Simulation summary

orthorhombic GdF3, (010) facet, 3.5 Å thick layer
functional: HSE
largest spin moment on one atom: 6.842 μB

ordered PbS0.5Se0.25Te0.25 in R-3m, (10-10) facet, 6.2 Å thick layer
functional: HSE
ionization potential: 4.84 eV

Ag2CdSiS3Se in Cm, (010) facet, 11.7 Å thick layer
functional: GGA-PBEsol
surface energy: 0.42 J/m²

Zr4Zn2In5 in P2/m, Zn-site Hg, 25% Hg doping
functional: r²SCAN
density of states within about 0.4 eV of the Fermi level: 0.431 states/eV per atom

Zn6S5Te in R3, neutral Zn vacancy (site 2 of 4), 24-atom supercell
functional: BEEF-vdW
remark: doubtful: a missing or small moment may come from starting with too little spin, or none
calculated widest gap near the Fermi level: 1.770 eV

Zr2AuGe2 in P4/mbm, (100) surface, 10.2 Å film
functional: HSE
density of states within about 0.2 eV of the Fermi level: 0.511 states/eV per atom

CaGe2P2 in R-3m, Ge-site Sn, site fraction 1/14
functional: rev-vdW-DF2
density of states within about 0.4 eV of the Fermi level: 0.116 states/eV per atom

Sn3Ge5 in Cm, neutral Sn vacancy (site 3 of 3), 32-atom cell, Ge-rich
functional: HSE
remark: doubtful: it includes the strain energy of another functional's geometry
formation energy: 2.72 eV

Ir3Cu2 in R-3m, (10-11) facet, 4.6 Å thick layer
functional: HSE
remark: doubtful: the cells may differ in a second way, such as a distortion that only some of them made, so their differences needn't come from the stated change
work function: 5.02 eV

Nb5Mo3 in P4/mmm, (110) facet, 11.3 Å thick layer
functional: GGA-PBEsol
calculated band gap: 0.00 eV

Tl2CSe3 in C2/c
functional: PET-OMat-S (machine-learned potential)
remark: doubtful: it relaxed to a cell whose proportions differ from the given one's by over 8%
bulk modulus: 6 GPa

Sc4Zn3Al in R-3m, (11-20) facet, 4.7 Å thick layer
functional: HSE
density of states within about 0.2 eV of the Fermi level: 0.944 states/eV per atom

ordered Cd0.8Hg0.2S0.8Te0.2 in Imm2, (100) facet, 8.5 Å thick layer
functional: HSEsol
calculated band gap: 1.59 eV

Cu2Sb3 in R-3c, (10-11) facet, 14.0 Å thick layer
functional: SG4
calculated band gap: 0.00 eV

Sn2NiF6 in P-3
functional: GGA-PBEsol
volume: 13.9 Å³ per atom

Zr4PN2 in Cmcm, N-site C, site fraction 1/8
functional: LDA
density of states within about 0.4 eV of the Fermi level: 0.449 states/eV per atom

cubic perovskite BaOsO3, Os-site Ru, site fraction 1/7
functional: GGA-PBEsol
density of states within about 0.4 eV of the Fermi level: 0.655 states/eV per atom
spin polarisation near the Fermi level: -0.23 %
net spin moment of the cell: 3.406 μB
largest spin moment on one atom: 0.264 μB

α-TeVO4 in P21/c, (001) surface, 12.1 Å film
functional: HSE12
net magnetic moment: 0.17 μB per atom

Hg3SSe2 in Cc, (010) facet, 6.4 Å thick layer
functional: GGA-PBEsol
electron affinity: 4.63 eV

Co6BSi2 in P-62m, neutral Si vacancy, 27-atom supercell
functional: HSE
density of states within about 0.4 eV of the Fermi level: 0.171 states/eV per atom
spin polarisation near the Fermi level: -3.72 %
net spin moment of the cell: 26.99 μB
largest spin moment on one atom: 1.796 μB

Pd3Pb2Te2 in Pmmn, neutral interstitial B, 28-atom supercell
functional: vdW-DF2
density of states within about 0.4 eV of the Fermi level: 0.337 states/eV per atom

HfTe2 in P6_3mc, Hf-site Ta, site fraction 1/8
functional: LDA
remark: doubtful: it includes the strain energy of another functional's geometry
substitution energy: 1.46 eV

Rh6NiAl5 in Cmmm, (010) facet, 6.3 Å thick layer
functional: HISS
remark: doubtful
work function: 4.67 eV

triclinic CaGe2O5, O-site C (site 4 of 5), 10% C doping
functional: r²SCAN
calculated widest gap near the Fermi level: 2.126 eV
calculated gap between filled and empty levels: 2.126 eV